Computed values

orthorhombic DyTaN2(112) in Pnma | r2SCAN | workfunction 3.62 eV
BaMg2Sn2 in P4/nmm, (102) surface | r2SCAN | workfunction 2.66 eV
Pd2In3 in P-3m1, (11-20) surface | r2SCAN | workfunction 4.46 eV
L12 YIn3(221) | r2SCAN | workfunction 3.88 eV